Al4SbPAs2 (space group Pm) was studied in DFT (PBE), where its density ρ equals 3.499 g/cm^3, its mean nearest-neighbour (NN) spacing equals 2.462 Å, its length of lattice vector a equals 6.722 Å, its lattice parameter b equals 4.089 Å, its cell length c equals 7.088 Å and its β (conventional cell) equals 90.00 °.